{"formula": "amorphous HfO2 surface with F at an areal density of 6.7 atoms/nm²", "case": "C atom (bonded to 3 H and N; one of 8 alike) of intact adsorbed Hf(NMe2)4, coverage 0.84 × 10¹⁴ cm⁻²", "xc": "r²SCAN+rVV10", "remark": "one small patch, and a learned potential made the glass; the surface is metastable, as it has a lower form", "d_min(C–H) [Å]": 1.09, "longest C-H bond distance [Å]": 1.10, "carbon–nitrogen bond length [Å]": 1.45, "vertical distance above the highest heavy atom of the adsorbate-free surface [Å]": 2.1}